Simulation summary

Task: estimate the ωB97M-V/C-PCM//B3LYP-D4 result for the cleavage of the Ge–Si bond by aqueous H₂F₃⁻ in the GeH₂(SiH₃)-SiH₃ cluster model of SiGe (reactants plus 3 explicit H2O, etchant conc. 1 M, direct non-adduct route) (remark: this method missed its lab check; ωB97M-V's barriers for Ge and SiGe are far above those from measured etch rates).
Answer: maximum Gibbs energy rise from the reactants or any minimum to a later transition state at 25 °C 179.9 kJ/mol and log10 k (Eyring, per bond, k in s⁻¹, 25 °C, 1 M etchant) -18.7

Q: What does r2SCAN ΔSCF on r2SCAN+rVV10 geometries give for a surface O atom (bonded to H and 2 Al; donating an H bond to O; 2.5 Å below the adsorbate-free surface's top heavy atom) beside intact adsorbed InCl3 on am-Al₂O₃ with a surface OH concentration of 7.2 per nm² (adsorbed at a surface density of 0.90 × 10¹⁴ per cm²) (remark: its lab check passed, but had no case like this; one small patch, and a learned potential made the glass; the surface is metastable, as it has a lower form; a bond of the surface opens)?
A: The O 1s core-electron binding energy (CEBE) from the adsorbate-free substrate's vacuum level on a scale anchored to one measured line is 537.90 eV, the oxygen 1s core-electron binding energy shift (ΔCEBE) from the same level in the substrate is 1.87 eV, the O 1s CLS in the initial-state approximation, relative to the substrate peak is 1.27 eV and the O 1s core-level shift from the substrate line (final-state part only) is 0.60 eV.

Task: estimate the r2SCAN ΔSCF on r2SCAN+rVV10 geometries result for a surface Ir atom (bonded to 9 Ir, and to Cl of the adsorbate; 0.1 Å above the adsorbate-free surface's top heavy atom) beside intact adsorbed SiMe3Cl on bare Ir(111) surface (adsorbed at a surface density of 0.98 × 10¹⁴ per cm²) (remark: its lab check passed, but had no case like this; at best metastable, as a reacted form is lower).
Answer: iridium 4f7/2 electron binding energy below the Fermi level after calibration against a single experimental peak 60.51 eV, iridium 4f7/2 core-electron binding energy shift (ΔCEBE) from the same level in the substrate -0.30 eV, Ir 4f7/2 CLS in the initial-state approximation, relative to the substrate peak -0.30 eV and Ir 4f7/2 core-level shift from the substrate line (final-state part only) 0.00 eV

Task: estimate the HSE06 hybrid DFT result for Sn on Mg's site in MgO [Fm-3m] (in its lowest form at each charge) (remark: not checked against measurements).
Answer: Fermi level above E_V at which the stable charge state changes between +2 and 0, for a hydrostatic volume change of -1.5% 4.563 eV, Fermi level above E_V at which the stable charge state changes between +2 and 0, for a hydrostatic volume change of +1.5% 4.423 eV, CTL (+2/0) referenced to the valence band edge, -2% in-plane biaxial strain on (001) 4.582 eV, CTL (+2/0) referenced to the valence band edge, +2% in-plane biaxial strain on (001) 4.352 eV, ε(+2/0) − E_VBM under [110] uniaxial stress at -1% strain 4.490 eV and ε(+2/0) − E_VBM under [110] uniaxial stress at +1% strain 4.416 eV

Q: What does r2SCAN on r2SCAN+rVV10 geometries give for Al in place of Hf at the 180° domain wall on (010) in polar orthorhombic (Pca21) Hf0.5Zr0.5O2 (with the tetragonal pattern kept and the polar layers in register, cations ordered in planes that alternate along c, charge -1, defect at (0, 0, 0) of the non-polar parent's cell, one defect per 53 Å² of wall) (remark: not checked against measurements; uncorrected for its images' field, which can attract the wall)?
A: The magnitude of ΔE between the domains on either side of the wall is 0.000 eV.

Task: estimate the HSE06-D3(BJ)//r2SCAN+rVV10 result for the reaction O-Zr(C5H5)(NMe2)2* + H → O-Zr(C5H5)(NMe2)* + HNMe2 (ligand's removal by a hydrogen atom; following O-H* + ZrCp(NMe2)3 → O-Zr(C5H5)(NMe2)2* + HNMe2; the grafted Zr is bonded to one O of the surface) on α-cristobalite SiO2(101) with 4.9 single silanols per nm² (1.63 nm² cell) (remark: not checked against measurements; the surface has already gained unpaired spins).
Answer: activation barrier relative to the adsorbed state 0.09 eV

Task: estimate the TASK on r2SCAN geometries result for β-Ga₂O₃ (C2/m) with 4.17% Ce occupancy of the Ga sublattice (N_Ce = 1.6×10²¹ cm⁻³) (periodically repeated neutral dopants, site with 6 O neighbors and point symmetry m, r2SCAN lattice constants of the pristine host, no SOC) (remark: not checked against measurements; dopant states pin the Fermi level, so the carrier count is an estimate).
Answer: doping-induced valence band edge shift (aligned at the host cores) -0.027 eV, spectral weight retained by the valence band edge 55 %, Ce share of the VB edge 1.8 %, valence band edge spin splitting (minority minus majority) 0.001 eV, host-core-aligned shift of the conduction band minimum (CBM) with doping 0.135 eV and Bloch spectral weight of the CB edge 90 %

Q: What does a collision-limit estimate on PBE0-D3(BJ) give for the gas-phase reaction ZrCp(NEt2)3 → ZrCp(NEt2)2 + NEt2 (remark: not checked against measurements)?
A: The common logarithm of an upper bound on the high-pressure-limit rate constant in s⁻¹ at 200 °C is -14.1, the common logarithm of an upper bound on the high-pressure-limit rate constant in s⁻¹ at 300 °C is -8.0 and the common logarithm of an upper bound on the high-pressure-limit rate constant in s⁻¹ at 400 °C is -3.7.

Task: estimate the rev-vdW-DF2 result for C in place of one Si atom 5.6 Å below the Si-terminated ZrSi2(021) surface (axes c < a < b) (remark: this method missed its lab check on pure metals).
Answer: E_sub (C from CH₄(g) − 2 H₂(g), Si to Si(s)) 2.93 eV

Task: estimate the RPBE//rev-vdW-DF2 result for the reaction Nb(CH2)(CH3)2Cl2* → Nb(CH3)2Cl2* + CH2* on Si-terminated NbSi2(10-12) (remark: a bond is so stretched that an adsorbate may be little more than its pieces; the barrier may be far too high, as the path may not begin at the reactant's lowest pose).
Answer: forward barrier E_a,fwd, referenced to the adsorbed reactant 1.41 eV

Q: What does RPBE give for fluorite-type AuAl₂ (remark: not checked against measurements)?
A: The total Fermi surface area, summed over both spins is 29.6 Å⁻², the ⟨v_F⟩ is 12.0 ×10⁵ m/s and the density of states at the Fermi level is 0.310 states/(eV atom).

Q: What does HISS give for amorphous indium zinc oxide (1:3 In:Zn) with one O replaced by N (O site originally coordinated by three Zn (1.95, 1.98, 2.01 Å) and one In (2.22 Å), E_F at the CBM, referenced to ½N₂ and ½O₂) (remark: a learned potential made the glass; not checked against measurements, and a related check on crystals missed; one site in one model)?
A: The charged-state formation energy (q = +1) is 6.28 eV and the charged-state formation energy (q = -1) is 3.46 eV.

Q: What does LAK give for Lu₄NiGa₁₂ [Im3̄m] (structure optimized with r2SCAN)?
A: The ρ₀λ figure of merit in the constant-mean-free-path approximation is 31.7 ×10⁻¹⁶ Ω m².

Task: estimate the HSE06 + Boltzmann transport with a constant relaxation time result for V2H [I41/amd] (r2SCAN structure) (remark: the same calculation in r2SCAN missed its lab check on Hall coefficients for a constant mean free path).
Answer: weak-field ordinary Hall coefficient at 295 K with the magnetic field along the a axis 1.41 ×10⁻¹⁰ m³/C, ordinary weak-field Hall coefficient at 295 K with the field along the c axis (negative for electron-like carriers) 1.34 ×10⁻¹⁰ m³/C and ordinary Hall coefficient R_0 in the weak-field limit at 295 K, averaged over directions (negative for electron-like carriers) 1.38 ×10⁻¹⁰ m³/C

Q: What does rev-vdW-DF2 give for the elementary step Al(CH₃)₂Cl* + * → Al(CH₃)Cl* + CH₃* on Mo(110) (remark: this method puts whole depositions too far uphill; a pose with a barely broken bond is lower)?
A: The reaction energy with each species adsorbed separately is -0.19 eV.

Task: estimate the r2SCAN meta-GGA result for a Zn atom (with a share of the trapped electrons; neighbours O at 1.98, 1.99 and 2.00 Å; nearest metal In at 2.60 Å; 2.25 Å from the defect) at interstitial H (charge -1; as a hydroxyl; nearest metals Zn at 2.3 Å, Zn at 2.3 Å, Zn at 2.6 Å, Zn at 2.7 Å and Zn at 2.9 Å) in amorphous indium zinc oxide with an atomic In:Zn ratio of 1:5 (remark: a learned potential made the glass; it may ionize in a larger cell; metals trap two of the electrons, and in HSE06 such forms are almost never as stable as charge +1).
Answer: increase in s-electron count within the atomic sphere relative to the same atom without the defect 0.05